Computed values

1. rhombohedral Li2CaZn2As2 (space group R-3m): r2SCAN net magnetization 0.00 μB/atom
2. ferroelectric LiNbO3 (space group R3c): the study of doping limits (r2SCAN, against HSE06's band edges) E_F − E_V at the p-type doping limit 2.18 eV, n-type pinning energy below the CBM 0.48 eV
3. rhombohedral Zr4CN2S2 (space group R-3m), wavelength: 633, thickness: 10: PBE power reflection coefficient at 633 nm 27 %, Q_LSP (−ε′/ε″) at 633 nm 0.00, CIELAB lightness 61, CIE a* -1, CIELAB yellow-blue coordinate b* -6, chroma 6
4. cubic ReO3: PBEsol, harmonic softest optical mode frequency at q = 0 in GGA-PBEsol (negative if unstable) 367 cm-1, highest Γ-point phonon frequency without LO-TO splitting (PBEsol) 716 cm-1, PBEsol frequency of the softest cell-doubling mode (negative values denote imaginary modes) 63 cm-1, PBEsol frequency of the most unstable phonon mode (negative, or 0 if no mode is unstable) 0 cm-1, maximum phonon frequency (PBEsol) 1002 cm-1, PBEsol mean phonon frequency ⟨ω⟩ 419 cm-1
5. cubic PdSn2 (space group Fm-3m): linear response in PBEsol electron-phonon coupling constant λ 0.42
6. monoclinic SrGeSeS (space group P21): HSE06 calculated VBM–CBM gap 2.23 eV
7. rhombohedral NaC4N3 (space group R-3c): r2SCAN, of the electrons alone, at long wavelengths index of refraction (n) 1.631, birefringence δ 0.282
8. NaHgBi (space group P63mc): PET-OMAD, quasi-harmonic to first order, on a structure that the potential relaxed and DFT didn't MLIP-predicted CLTE at T = 300 K, averaged over the three axes 38.4 ppm/°C, mean Grüneisen constant at 300 K using a machine-learned force field 2.51, constant-volume temperature derivative of pressure at 300 K from a machine-learned force field 3.68 MPa/K, a-axis CTE at 300 K (MLIP) 14.9 ppm/°C, coefficient of thermal expansion in the b direction at 300 K calculated with a machine learning interatomic potential 14.9 ppm/°C, axial thermal expansivity (1/c)(dc/dT) at 300 K from an ML potential 85.2 ppm/°C
9. triclinic LiMoS2 (space group P-1): r2SCAN+rVV10 density 4.55 g cm⁻³, energy relative to competing phases 3 meV/atom, cohesive energy 4.60 eV/atom
10. trigonal CaMg2Sb2 (space group P-3m1): HSE06 calculated E_g (direct) 2.06 eV
11. rhombohedral AlSnTe (space group R-3m): r2SCAN+rVV10 atomic volume 32.5 Å³/atom
12. orthorhombic CaCoO3 (space group Imma): r2SCAN density 4.76 g cm⁻³, energy relative to competing phases 80 meV/atom, cohesive energy 5.01 eV/atom, total DOS at the Fermi energy 0.29 per eV per atom
13. ZnNb2S4 (space group Pmc21): r2SCAN+rVV10 ΔE_f -1.14 eV/atom
14. orthorhombic KIn(CO3)2 (space group Pbcn): r2SCAN density 3.51 g cm⁻³, energy relative to competing phases 37 meV/atom, cohesive energy 5.26 eV/atom
15. rhombohedral KHS (space group R3m): HSE06 calculated E_g (direct) 4.49 eV
16. tetragonal PtInAl (space group P4/nmm): r2SCAN density 9.59 g cm⁻³, energy relative to competing phases 29 meV/atom, cohesive energy 4.67 eV/atom, total DOS at the Fermi energy 0.35 per eV per atom